Calculated properties

Sc6Fe2In in Immm, no. 71 / r2SCAN meta-GGA / partial DOS of Sc 3d states at EF per eV and Sc atom 0.81 / partial DOS of Fe 3d states at EF per eV and Fe atom 0.57 / partial DOS of In 5s states at EF per eV and In atom 0.020 / partial DOS of In 5p states at EF per eV and In atom 0.25